First-principles data

Task: estimate the HSE06 hybrid DFT result for strontium diphosphate (Sr2P2O7) (C2/m).
Answer: formation energy from the elements -2.91 eV per atom

Task: estimate the DFT (PBEsol) result for Bi2AsS2 (C2/m).
Answer: formation energy from the elements -0.25 eV per atom

Task: estimate the r2SCAN meta-GGA result for ScGaAl2N4 (Cmmm).
Answer: formation energy from the elements -1.25 eV per atom

Q: What does DFT (PBEsol) give for Sn3Fe6Si2Ge (Immm)?
A: The formation energy from the elements is 0.03 eV per atom.

Task: estimate the DFT (PBEsol) result for Al2InAs2P (Pm).
Answer: formation energy from the elements -0.38 eV per atom

Q: What does OFR2 give for ZnPdRhMg (F-43m)?
A: The formation energy from the elements is -0.54 eV per atom.

Q: What does DFT (PBEsol) give for SnNi8Ge (C2/m)?
A: The formation energy from the elements is 0.00 eV per atom.

Q: What does r2SCAN meta-GGA give for TiCu4Te2S2 (Fmm2)?
A: The formation energy from the elements is -0.51 eV per atom.

Q: What does r2SCAN+rVV10 give for Cu2BeGeSe4 (I-42m)?
A: The formation energy from the elements is -0.42 eV per atom.

Task: estimate the HSE06 hybrid DFT result for AgYAl4 (Immm) (remark: doubtful: it includes the strain energy of another functional's geometry).
Answer: formation energy from the elements -0.22 eV per atom

Q: What does r2SCAN meta-GGA give for ZnRuZr2 (P4/mmm)?
A: The formation energy from the elements is -0.49 eV per atom.

Q: What does r2SCAN meta-GGA give for Sr2Pd2Au2Si3Ge (C2)?
A: The formation energy from the elements is -0.64 eV per atom.

Q: What does r2SCAN meta-GGA give for In4N2PSb (Cm)?
A: The formation energy from the elements is 0.11 eV per atom.

Task: estimate the DFT (PBEsol) result for LiRb4I5 (R-3m).
Answer: formation energy from the elements -1.56 eV per atom

Task: estimate the r2SCAN+D4 result for BiSb3P4O4 (P1) (remark: doubtful: it includes the strain energy of another functional's geometry).
Answer: formation energy from the elements -0.86 eV per atom

Q: What does PET-MAD-S 1.6 (machine-learned potential) give for Zn2Pd (P4/mmm)?
A: The formation energy from the elements is -0.35 eV per atom.

Task: estimate the PET-OMAD-S (machine-learned potential) result for V3NbRu2 (P4/mmm).
Answer: formation energy from the elements -0.19 eV per atom

Task: estimate the SG4 result for CaPt2GaGe (I4mm).
Answer: formation energy from the elements -0.77 eV per atom

Q: What does MACE-MPA-0 (machine-learned potential) give for Lu3YS8 (P1)?
A: The formation energy from the elements is -1.69 eV per atom.

Task: estimate the HSE06 hybrid DFT result for Ga2AgGe (P4/mmm).
Answer: formation energy from the elements 0.19 eV per atom

Task: estimate the AM05 result for lutetium orthoarsenate (LuAsO4) (P4/nbm) (remark: doubtful: it includes the strain energy of another functional's geometry).
Answer: formation energy from the elements -2.34 eV per atom

Task: estimate the HSE06 hybrid DFT result for GaCuBe2Se4 (I-42m).
Answer: formation energy from the elements -0.76 eV per atom

Q: What does r2SCAN+D3(BJ) give for Pt2PdTeS5 (Cm)?
A: The formation energy from the elements is -0.43 eV per atom.

Task: estimate the revTPSS result for Al4BSb5 (R3m) (remark: doubtful: it includes the strain energy of another functional's geometry).
Answer: formation energy from the elements 0.12 eV per atom

Task: estimate the r2SCAN meta-GGA result for Sn2GaAlZn4Ba2 (Amm2).
Answer: formation energy from the elements -0.40 eV per atom

Q: What does SevenNet-0 (machine-learned potential) give for Hg2Pb4Se2TeS3 (C2) (remark: doubtful: it relaxed to a cell whose proportions differ from the given one's by over 8%)?
A: The formation energy from the elements is -0.29 eV per atom.

Q: What does DFT (PBEsol) give for Cu5Mo (Cmmm)?
A: The formation energy from the elements is 0.24 eV per atom.

Task: estimate the HSE06 hybrid DFT result for AlInHgTe4 (I-4).
Answer: formation energy from the elements -0.47 eV per atom

Task: estimate the SOGGA11 result for SnAlKO4 (I-4).
Answer: formation energy from the elements -1.85 eV per atom

Q: What does r2SCAN+D3(BJ) give for ZnCaSrTe3 (Cmcm)?
A: The formation energy from the elements is -1.45 eV per atom.

Q: What does r2SCAN meta-GGA give for wurtz-stannite ZnAg2SiS4?
A: The formation energy from the elements is -0.62 eV per atom.

Task: estimate the SCAN+rVV10 result for LaInGaSn (Pmmm) (remark: doubtful: it includes the strain energy of another functional's geometry).
Answer: formation energy from the elements -0.62 eV per atom